Computed values

crystal  system  functional  remark  molecular adsorption energy (negative if bound) [eV]
amorphous HfO2 with 6.7×10¹⁴ OH/cm²  (cyclopentadienyl)tris(dimethylamido)zirconium adsorbed on a full inhibitor layer of butanethiol (bound by BuSH + OH* → C4H9S* + H2O; 3.3 per nm²), less one molecule per cell,, in-plane cell area 1.19 nm²  optB88-vdW//r2SCAN+rVV10  not checked against measurements; one patch of a glass that a learned potential made  -1.28
bare TiN(100) slab  tris(acetylacetonato)rhodium adsorbed, in-plane cell area 1.78 nm²  optB88-vdW//r2SCAN+rVV10  not checked against measurements; crowded by its periodic images; the adsorbed molecule has a nearly broken bond  -4.28